Calculations on the reaction SiH2Cl2(g) → SiH2Cl* + Cl* (dissociative adsorption) at two bonded surface atoms (bare Si and bare Si) on H-terminated Si(110) except at the reaction site (A = 1.25 nm² per surface cell) with transition-state theory on HSE06-D3(BJ)//r²SCAN+rVV10 with a CCSD(T) cluster correction (remark: r2SCAN+rVV10 missed its lab check on barriers) yield a log10[k(800 °C)/s⁻¹], starting from the adsorbed state of 11.2 and a log10[k(1000 °C)/s⁻¹], starting from the adsorbed state of 11.3.